Computed values

DFT (r2SCAN) gives a neutral B vacancy (site 1 of 2) in ScV3B8 (P6/mmm) (48-atom cell) a N(E) within ~0.4 eV of E$_{F}$ of 0.297 states/eV per atom.

r2SCAN+SOC gives Al substituting for Zn (next to 12 Ni, 1 Zn and 3 Zr) in ZrNi8Zn3 (P3m1) (1 in 9) a N(E) within ~0.4 eV of E$_{F}$ of 0.946 states/eV per atom.

AM05 predicts that Sr$_{2}$RhPt$_{3}$Si$_{4}$ (#115) has a N(E) within ~0.4 eV of E$_{F}$ of 0.479 states/eV per atom.

hybrid DFT (HSE06) predicts that a neutral Ge$_\text{i}$ center in SnGe$_{11}$ (#21) (24-atom supercell) has a N(E) within ~0.4 eV of E$_{F}$ of 0.255 states/eV per atom.

v2-sregTM gives Ca3Mg8La (R3m) a N(E) within ~0.4 eV of E$_{F}$ of 0.742 states/eV per atom.

hybrid DFT (HSE06) predicts that a neutral V$_\text{Al}$ center (site 2 of 3) in MoRu$_{4}$Al$_{3}$ (#123) (32-atom supercell) has a N(E) within ~0.4 eV of E$_{F}$ of 0.355 states/eV per atom.

vdW-DF3-opt1 gives Bi substituting for Ag in PtAg3 (Pm-3m) (1 in 24) a N(E) within ~0.4 eV of E$_{F}$ of 0.276 states/eV per atom.

HSEsol gives YRh$_{2}$Bi$_{2}$ (#59) a N(E) within ~0.4 eV of E$_{F}$ of 0.447 states/eV per atom.

HSE12s gives Pt substituting for Ni in Y2NiZn (Fm-3m) (1 in 8) a N(E) within ~0.4 eV of E$_{F}$ of 0.557 states/eV per atom.

AM05 gives A15 V$_{3}$Au a N(E) within ~0.4 eV of E$_{F}$ of 1.421 states/eV per atom.

DFT (r2SCAN) gives a Pb$_\text{Sn}$ center in BaAuSn (#194) (1-in-8 replacement) a N(E) within ~0.4 eV of E$_{F}$ of 0.789 states/eV per atom.

r2SCAN+SOC gives a Sb$_\text{Pt}$ center in Pt$_{2}$AgSe$_{4}$ (#141) (1-in-8 replacement) a N(E) within ~0.4 eV of E$_{F}$ of 0.468 states/eV per atom.

hybrid DFT (HSE06) gives ordered LaAs$_{0.5}$Sb$_{0.5}$ (#166) a N(E) within ~0.4 eV of E$_{F}$ of 0.086 states/eV per atom.

r2SCAN+rVV10+SOC predicts that Ta2W3S9Se (R3m) has a N(E) within ~0.4 eV of E$_{F}$ of 0.260 states/eV per atom.

DFT (PBEsol) predicts that BaCu$_{2}$Al (#12) (remark: doubtful) has a N(E) within ~0.4 eV of E$_{F}$ of 0.602 states/eV per atom.

DFT (r2SCAN) gives a Cu$_\text{Ta}$ center (site 2 of 2) in TaIr (#51) (1-in-12 replacement) a N(E) within ~0.4 eV of E$_{F}$ of 0.665 states/eV per atom.

EV93 predicts that Au$_{6}$Ag$_{5}$Sn (#12) has a N(E) within ~0.4 eV of E$_{F}$ of 0.283 states/eV per atom.

hybrid DFT (HSE06) gives Sr6ZnIn (C2/m) (remark: doubtful: the average over energy may be far from the value at the Fermi level itself, and can even change the other way) a N(E) within ~0.4 eV of E$_{F}$ of 0.724 states/eV per atom.

optB88-vdW predicts that Au$_{5}$CuSn$_{6}$ (#162) has a N(E) within ~0.4 eV of E$_{F}$ of 0.360 states/eV per atom.

AM05 gives a neutral V$_\text{Zr}$ center in ZrNb$_{3}$C$_{4}$ (#166) (32-atom supercell) a N(E) within ~0.4 eV of E$_{F}$ of 0.342 states/eV per atom.

hybrid DFT (HSE06) gives a neutral V$_\text{Cu}$ center in ScCu$_{2}$Al$_{3}$ (#191) (36-atom supercell) a N(E) within ~0.4 eV of E$_{F}$ of 0.242 states/eV per atom.

DFT (r2SCAN) predicts that substitutional vanadium in fcc Cu (1-in-27 replacement) has a N(E) within ~0.4 eV of E$_{F}$ of 0.363 states/eV per atom, a spin polarization around the Fermi energy of 14.57 %, a M$_{tot}$ per cell of 2.844 Bohr magnetons and a maximum site-projected spin moment of 2.125 Bohr magnetons.

DFT (PBEsol) predicts that MnRh3Ga2 (P-3m1) has a N(E) within ~0.4 eV of E$_{F}$ of 0.385 states/eV per atom, a spin polarization around the Fermi energy of 39.36 % and a maximum site-projected spin moment of 3.630 Bohr magnetons.

DFT (LDA) gives Y$_{2}$VIr$_{3}$ (#166) a N(E) within ~0.4 eV of E$_{F}$ of 0.608 states/eV per atom.

hybrid DFT (HSE06) gives a neutral V$_\text{Au}$ center (site 1 of 4) in Au$_{7}$Sb$_{3}$ (#2) (30-atom supercell) a N(E) within ~0.4 eV of E$_{F}$ of 0.326 states/eV per atom.

hybrid DFT (HSE06) predicts that a neutral N$_\text{C}$ center in Ti$_{2}$VCN$_{2}$ (#139) (30-atom supercell) has a N(E) within ~0.4 eV of E$_{F}$ of 0.312 states/eV per atom.

DFT (r2SCAN) gives a neutral V$_\text{Y}$ center in YIn$_{3}$N$_{4}$ (#221) (32-atom supercell) a N(E) within ~0.4 eV of E$_{F}$ of 0.560 states/eV per atom.

r2SCAN+rVV10 gives a Ge$_\text{Sb}$ center in La$_{3}$Co$_{3}$Sb (#176) (1-in-4 replacement) (remark: doubtful: the cells may differ in a second way, such as a distortion that only some of them made, so their differences needn't come from the stated change) a N(E) within ~0.4 eV of E$_{F}$ of 0.824 states/eV per atom, a spin polarization around the Fermi energy of -32.88 %, a M$_{tot}$ per cell of 11.26 Bohr magnetons and a maximum site-projected spin moment of 1.676 Bohr magnetons.

DFT (PBEsol) predicts that a Sb$_\text{Ti}$ center (site 2 of 4) in ordered Hf$_{0.2}$Ti$_{0.8}$S$_{0.8}$Se$_{1.2}$ (#156) (x_Sb = 25%) has a N(E) within ~0.4 eV of E$_{F}$ of 0.398 states/eV per atom.

hybrid DFT (HSE06) predicts that a neutral V$_\text{Si}$ center (site 7 of 8) in GeSi$_{4}$C$_{2}$ (#8) (42-atom supercell) has a N(E) within ~0.4 eV of E$_{F}$ of 0.115 states/eV per atom.

DFT (PBEsol) predicts that a neutral Cu$_\text{In}$ center in CuIn (#194) (24-atom supercell) has a N(E) within ~0.4 eV of E$_{F}$ of 0.346 states/eV per atom.

DFT (PBEsol) predicts that MgLaSb$_{2}$ (#129) has a N(E) within ~0.4 eV of E$_{F}$ of 0.456 states/eV per atom.